{"formula": "Ir₃CdN", "sg": "Pm3̄m", "xc": "PBE", "density of states within about 0.2 eV of the Fermi energy [states/eV per atom]": 0.840}
{"formula": "ordered Mg₀.₂Hg₀.₂Cd₀.₆S", "sg": "R3m", "xc": "PBEsol", "E_form [eV/atom]": -0.7}
{"formula": "Ba₂SrTi₃O₉", "sg": "Amm2", "case": "+2.4% biaxial strain parallel to (001)", "xc": "MACE-MPA-0+D3(BJ) (machine-learned potential)", "V/N [A^3/atom]": 13}
{"formula": "GeSi3O8", "sg": "C2/m", "xc": "PBE", "electron band mass [m_e]": 0.43}
{"formula": "Li2IrOsO6", "sg": "R-3", "case": "-3% biaxial strain in the (0001) plane", "xc": "PBE", "lattice parameter along the a axis [Å]": 4.974, "cell parameter along the c axis [Å]": 13.68, "ρ_calc [g cm⁻³]": 8.369, "⟨d_NN⟩ [Å]": 1.891, "minimum first-shell coordination distance d_min of Os [Å]": 1.928, "longest Os bond length in the first coordination shell [Å]": 1.928}
{"formula": "CaTaNbO6", "sg": "F-43m", "xc": "MACE-MPA-0+D3(BJ) (machine-learned potential)", "wavenumber of the lowest-lying optical phonon at the Brillouin zone centre (negative if imaginary) [cm^-1]": -179.4}
{"formula": "gamma-Fe", "xc": "PBE", "remark": "not the ground state", "density of states at the Fermi level [states/eV per atom]": 1.400, "average v_F [10⁵ m/s]": 3.849, "spin polarisation in the vicinity of the Fermi level [%]": 15.27, "G_Hill [GPa]": 141.9, "modulus of elasticity (Hill average) [GPa]": 348.8, "elastic constant C11 [GPa]": 341.4, "experiment": "Young's modulus 120 GPa (austenite (fcc), 1185 K, dynamic technique), C11 154 GPa (γ (fcc), single crystal, 1428 K, adiabatic, approximate); Fe (α, bcc, Im-3m): shear modulus 84 GPa"}
{"formula": "W2IrCo5", "sg": "Amm2", "case": "on the lattice of Ta2IrCo5", "xc": "PBE", "net magnetic moment μ [μB per atom]": 0.2}
{"formula": "omeiite (OsAs2)", "sg": "Pnnm", "xc": "RPBE", "computed direct band gap [eV]": 0.832}
{"formula": "HfWVC₂", "sg": "R3m", "xc": "PET-OMat-S (machine-learned potential)", "wavenumber of the lowest-lying optical phonon at the Brillouin zone centre (negative if imaginary) [cm^-1]": 94.18}
{"formula": "WMoS3Se", "case": "sheet, -0.8% uniaxial strain in its plane, at right angles to a shortest lattice vector", "xc": "r²SCAN", "strain energy per atom [meV per atom]": 0.867, "uniaxial stress as force per unit width (positive for tension) [N/m]": -1.085}
{"formula": "2H-WSe₂", "sg": "P6₃/mmc", "case": "-2.25% biaxial strain parallel to (0001)", "xc": "PBE+D3(BJ)", "strain energy per atom [meV per atom]": 15.61, "⟨σ_∥⟩ (tension positive) [GPa]": -5.745}
{"formula": "Cd2Zn3S3Se2", "sg": "R3m", "xc": "PBEsol", "E_form [eV/atom]": -0.7}
{"formula": "VSnS₄", "sg": "P3m1", "case": "-1.5% biaxial strain parallel to (0001)", "xc": "PBE+D3(BJ)", "V/N [A^3/atom]": 19}
{"formula": "AgCd₂GaS₄", "sg": "Pmn2₁", "xc": "SCAN", "remark": "doubtful: the cell isn't fully relaxed", "E_form [eV/atom]": -0.7}
{"formula": "MoS₂", "case": "sheet, +1.6% in-plane uniaxial strain perpendicular to the shortest lattice vector, other dimensions fixed", "xc": "SevenNet-l3i5 (machine-learned potential)", "wavenumber of the lowest-lying optical phonon at the Brillouin zone centre (negative if imaginary) [cm^-1]": 243.8}
{"formula": "YSi₂NbO₈", "sg": "I4̄", "case": "-1.2% biaxial strain parallel to (001)", "xc": "PBE", "lattice parameter along the a axis [Å]": 4.713, "cell parameter along the c axis [Å]": 10.90, "ρ_calc [g cm⁻³]": 5.018, "⟨d_NN⟩ [Å]": 1.745, "minimum first-shell coordination distance d_min of O [Å]": 1.663, "longest O bond length in the first coordination shell [Å]": 1.675}
{"formula": "Pb₂TiSnO₆", "sg": "Amm2", "xc": "PBEsol", "ρ_calc [g cm⁻³]": 8.557, "⟨d_NN⟩ [Å]": 2.022, "lattice parameter along the a axis [Å]": 7.920, "unit-cell parameter b [Å]": 5.705, "cell parameter along the c axis [Å]": 5.815, "average Pb-site bond length (12 nearest neighbors) [Å]": 2.869}
{"formula": "YSc2N3", "sg": "Cmcm", "case": "-1.5% uniaxial strain along [010]", "xc": "PBE", "V/N [A^3/atom]": 15}
{"formula": "SnTiS₂Se₂", "sg": "P3m1", "xc": "LDA", "V/N [A^3/atom]": 21}
{"formula": "Cd₆S₅Se", "sg": "P3m1", "xc": "PBEsol", "hole conductivity effective mass (directional harmonic mean) [m_e]": 0.327, "G_Hill [GPa]": 17.23, "modulus of elasticity (Hill average) [GPa]": 47.16, "elastic constant C11 [GPa]": 84.90, "elastic constant C12 [GPa]": 51.11}
{"formula": "CrTaC₂", "sg": "R3̄m", "case": "ISPIN = 1", "xc": "PBE", "V/N [A^3/atom]": 10}
{"formula": "ordered InP₀.₄Sb₀.₆", "sg": "R3m", "xc": "PET-MAD-S 1.6+D3(BJ) (machine-learned potential)", "elastic constant C44 [GPa]": 20.78}
{"formula": "AlN", "sg": "P6₃/mmc", "case": "at 1.5 GPa", "xc": "r²SCAN+rVV10", "hole conductivity effective mass (directional harmonic mean) [m_e]": 1.823}